Ir(111) slab with a p(2×2) array of O adatoms in threefold fcc positions (¼ monolayer), surface Ir atom (bonded to 9 Ir, and to C of the adsorbate; 1.1 Å below the adsorbate-free surface's top heavy atom) beside intact adsorbed acetylacetone (enol), surface coverage 0.98 nm⁻²
functional: RPBE ΔSCF on r2SCAN+rVV10 geometries
remark: its lab check passed, but had no case like this; a bond of the surface opens
Fermi-referenced Ir 4f7/2 XPS binding energy calibrated to a single measured peak: 60.44 eV
Ir 4f7/2 relative binding energy (substrate line set to zero): -0.36 eV